First-principles data

* HfZrO4 (space group Pc), Al on Hf's site next to N on O's site, polar orthorhombic phase, Hf and Zr in alternate (001) planes, charge +3, spin 1/2, on the O site with 2 Hf and 1 Zr at a mean 2.11 Å, about C1 symmetry, nucleus: Zr with 7 O at 2.09 to 2.28 Å, 3.19 Å from the atom with the most spin: DD-PBE0 on HSE06 geometries (remark: the isotropic part lacks core polarization) ⁹¹Zr dipolar hyperfine term T (A∥ = a_iso + 2T) -1.61 MHz